First-principles data

HfZr₂Ru₄Ge₂Si₂ (space group No. 71) was studied in SOGGA, where its DOS within ~0.4 eV of EF equals 0.617 states/eV per atom.

TaHf7N4 (space group P3m1) was studied in r2SCAN+rVV10+SOC, where its DOS within ~0.4 eV of EF equals 0.522 states/eV per atom.

Within vdW-DF-C09, La₄GeP₂Se (space group No. 74) is found to have a DOS within ~0.4 eV of EF of 0.330 states/eV per atom.

Within DFT (LDA), VPdPt (space group Fmm2) is found to have a DOS within ~0.4 eV of EF of 0.786 states/eV per atom.

Ti₂RhNiAg₂Al₂ (space group No. 115) was studied in DFT (r2SCAN), where its DOS within ~0.4 eV of EF equals 0.601 states/eV per atom.

Within HSE12s, Ba₃Mg₆Pt₃Ag₂Au (space group No. 42) ((010)-plane biaxial strain: +1.5%) (remark: doubtful: the average over energy may be far from the value at the Fermi level itself, and can even change the other way) is found to have a DOS within ~0.4 eV of EF of 0.387 states/eV per atom.

W₅Si₃ (space group No. 140) (external pressure of 6 GPa) was studied in OFR2, where its DOS within ~0.4 eV of EF equals 0.549 states/eV per atom.

Within PBEsol+SOC, YbPt5 (space group Cm) is found to have a DOS within ~0.4 eV of EF of 0.923 states/eV per atom.

Within DFT (LDA), ordered VPtSe₂.₅Te₁.₅ (space group No. 156) is found to have a DOS within ~0.4 eV of EF of 0.628 states/eV per atom, a spin polarization near EF of 55.11 % and a maximum local spin moment of 1.419 μ_B.

Au9CuAg2 (space group Cmmm) (at 4 GPa) was studied in r2SCAN+SOC, where its DOS within ~0.4 eV of EF equals 0.265 states/eV per atom.

Ba3Au2Zn2P4 (space group P-3m1) (at 8 GPa) was studied in DFT-PBEsol, where its DOS within ~0.4 eV of EF equals 0.196 states/eV per atom.

TaZrC₂ (space group No. 12) was studied in LAK, where its DOS within ~0.4 eV of EF equals 0.254 states/eV per atom.

PtNi₁₅ (space group No. 187) was studied in hybrid DFT (HSE06), where its DOS within ~0.4 eV of EF equals 0.338 states/eV per atom, its spin polarization near EF equals -36.20 % and its maximum local spin moment equals 1.026 μ_B.

Sn9Si7 (space group P3m1) (-1.5% biaxial strain in the (0001) plane) was studied in hybrid DFT (HSE06), where its DOS within ~0.4 eV of EF equals 0.121 states/eV per atom.

Within DFT (LDA), NbW₃S₃Se₅ (space group No. 156) (external pressure of 1 GPa) is found to have a DOS within ~0.4 eV of EF of 0.232 states/eV per atom.

HgScAu (space group No. 63) was studied in DFT-PBEsol, where its DOS within ~0.4 eV of EF equals 0.530 states/eV per atom and its total-energy difference E − E_P6̄2m equals -31.34 meV atom⁻¹.